Compound; Symmetry; Method; Result
K8Se3S; Pm-3m, #221; DFT (PBEsol); calculated band gap 2.2 eV
2H-Ag; -; revPBE; lowest optical phonon at the zone centre (negative if imaginary) 72.28 cm⁻¹